With r²SCAN+rVV10, we obtain for a surface N atom (bonded to 3 Si, and to Si of the adsorbate; level with the adsorbate-free surface's top heavy atom) beside intact adsorbed SiF4 on bare (0001) face of beta-Si3N4 (adsorbed at a surface density of 0.67 × 10¹⁴ per cm²) (remark: the surface is metastable, as it has a lower form; partly dissociated, with a bond stretched by over 18%; at best metastable, as a reacted form is lower) a d_min(N–Si) of 1.78 Å, a longest N–Si bond of 1.92 Å and a length of the N-Si bond to the adsorbed species of 1.82 Å. With r²SCAN+rVV10, we obtain for P21/c monoclinic ZrO2 with cation-site Sc (6.25%) and anion-site Cl (3.12%) (fully relaxed, single Zr30Sc2O62Cl2 SQS) an average Born effective charge of Sc of 3.88 e, an average Born effective charge of Zr of 5.30 e, an average Born effective charge of O of -2.65 e and an average Born effective charge of Cl of -1.21 e. With r²SCAN+rVV10//rev-vdW-DF2, we obtain for the dissociation of adsorbed H2O into adsorbed OH and H on Ir(111) with 1.9 preadsorbed Cp ligands per nm² (supercell area of 1.61 nm²) (remark: not checked against measurements; the layer rearranges into a lower form than its reference; the layer has a lower arrangement that the search missed) a reaction energy for separately adsorbed reactants and products of -0.10 eV. Calculations on CH3CH2C(ads) → CH3CHC(ads) + H(ads) on HfSi(210) (Si termination, b < c < a setting) with RPBE//rev-vdW-DF2 (remark: not checked against measurements) yield a reaction energy for separately adsorbed reactants and products of 0.22 eV.